Crystal & Symmetry & Case & Functional & Result \\
\hline
NbInO$_3$ & #221 & - & r2SCAN & cell volume per atom 13.2 Å^3/atom \\
Ba$_3$O$_{14}$ & #12 & - & r²SCAN+rVV10 & E$_f$ -1.14 eV atom⁻¹ \\
Sn$_2$ZnHgP$_4$ & #82 & - & r²SCAN+rVV10 & theoretical density 5.50 g/cm3; energy relative to the most stable decomposition products 25 meV per atom; atomization energy per atom 3.07 eV atom⁻¹ \\
Re$_2$MoTi & #225 & - & r2SCAN & elastic shear modulus 147 GPa; E 377 GPa \\
Co$_3$CuSi$_4$O$_{10}$Cl$_3$ & #8 & - & r²SCAN+U+rVV10 & E$_f$ -2.13 eV atom⁻¹ \\
BaMg3Ga2Ge2O10Cl2 & C2 & - & r2SCAN & elastic shear modulus 25 GPa; E 67 GPa \\
SnNaOF$_3$ & #62 & - & HSE06 & total magnetic moment per atom 0.00 μ_B/atom \\
MnSnO4 & P21/c & (011) surface & r²SCAN+rVV10 & IE (semilocal DFT) 7.74 eV; χ (semilocal DFT) 6.21 eV \\
WS2 & P-62c & - & vdW-DF3-opt2 & sliding energy barrier 0.20 meV/Å² \\
BaGe2O5 & Cmce & Ag on Ba's site & r²SCAN, against HSE06's band edges & depth of the defect's deepest level from the nearer band edge 1.52 eV; ionisation energy E$_A$ of the silver acceptor measured from the valence-band edge 1.52 eV \\
Ga$_3$Cu$_3$Si$_5$P$_8$S$_4$ & #1 & - & HSE06 & E$_f$ -0.46 eV atom⁻¹ \\
PdTlRbI$_4$ & #47 & - & vdW-DF-cx & theoretical density 5.18 g/cm3; energy relative to the most stable decomposition products 35 meV per atom \\